Simulation summary

According to HSE06, RhCo3Ni2 in P3m1 has a net spin moment of 1.33 μ_B/atom.
According to HSE06, a (10-10) film of Mg2Co3Ga (about 8 Å thick (on the ordered crystal's own axes), with Ru for the outermost Co) has a net spin moment of 0.89 μ_B/atom.